Computed values

At the rev-vdW-DF2//r2SCAN+rVV10 level, the reaction Mo(C6H6)2 → Mo(C6H6)* + C6H6 on amorphous SiO2 with 4.1 OH/nm² (surface cell area 1.45 nm²) (remark: r2SCAN+rVV10 missed its lab check on barriers; a lower path may exist; one patch of a glass that a learned potential made; the products lie above the transition state; the slab has a lower form) shows an ETS − EIS, with the adsorbed state as initial state (IS) of 1.66 eV.

At the optB88-vdW//r2SCAN+rVV10 level, the reaction Zr(NMe2)4 → Zr(NMe2)3* + NMe2* (Zr(NMe2)4 = tetrakis(dimethylamido)zirconium) on amorphous Al2O3 with 7.2 OH per nm² (1.11 nm² cell) (remark: r2SCAN+rVV10 missed its lab check on barriers; crowded by its periodic images; includes a surface proton's move; one patch of a glass that a learned potential made; other bonds change too; the saddle may be that of another motion; the slab has a lower form) shows an ETS − EIS, with the adsorbed state as initial state (IS) of 0.97 eV.

According to ωB97M-V//r2SCAN+rVV10 with a CCSD(T) cluster correction, the reaction AsH3(g) + H* → AsH2* + H2(g) (exchange with a surface group; the two bonds swap partners) at a surface Si atom at a step's edge on H-terminated Si(001)-(2×1) with nonrebonded SB steps (4.73 nm² supercell) (remark: not checked against measurements) has a surface reaction barrier from the adsorbed reactant, E_act of 2.39 eV, a transition-state energy relative to the separated reactants of 2.12 eV, an Ea,rev (from adsorbed products) of 2.46 eV and an energetic span δE, max(Ej − Ei) with state j after state i, desorption included of 2.39 eV.

At the r2SCAN+rVV10 level, the reaction SiH2Cl2(g) → SiH2Cl* + Cl* (dissociative adsorption) at the two atoms of one dimer (bare Ge and bare Ge) on otherwise H-terminated Si0.5Ge0.5(001)-(2×1), coherently strained to Si (−2.0% strain) (2.36 nm² supercell) (remark: this method missed its lab check on barriers; one random arrangement of the alloy) shows a surface reaction barrier from the adsorbed reactant, E_act of 0.39 eV, a transition-state energy relative to the separated reactants of -0.04 eV, a reverse reaction barrier of 1.53 eV and an effective energy barrier (largest climb from any state to any later state on the path) of 0.39 eV.

At the optB88-vdW//r2SCAN+rVV10 level, the reaction MoOF4 → MoOF3* + F* (opening one of the surface's Si-N bonds) on a-Si3N4 slab terminated by NH2 (4.3 nm⁻²) and NH (4.3 nm⁻²) (surface cell area 1.16 nm²) (remark: r2SCAN+rVV10 missed its lab check on barriers; an electron probably moves on adsorption; its edge-sharing tetrahedra may be unusually reactive; one patch of a glass that a learned potential made; the slab has a lower form) shows an ETS − EIS, with the adsorbed state as initial state (IS) of 0.71 eV.

At the HSE06-D3(BJ)//r2SCAN+rVV10 with a ωB97M-V cluster correction level, the etch step (*Ge)GeF3 + H2O(g) → *GeH + GeF3(OH)(g) (H2O breaking the last Ge-Ge back bond; once the site has reacted with 2 HF) on Ge(100)-(2×1), with one H on each dimer atom (1.28 nm² cell) (remark: r2SCAN+rVV10 missed its lab check on barriers) shows an E(TS) − E(adsorbed reactants) of 2.47 eV and a transition-state energy relative to the separated reactants of 2.16 eV.

According to optB88-vdW//r2SCAN+rVV10, the reaction AlMe3 → C3H8Al* + H* (by C-H scission; AlMe3 = trimethylaluminium) on Cu (111), bare (surface cell area 0.88 nm²) (remark: r2SCAN+rVV10 missed its lab check on barriers) has an ETS − EIS, with the adsorbed state as initial state (IS) of 1.19 eV and a transition-state energy relative to the separated reactants of 0.42 eV.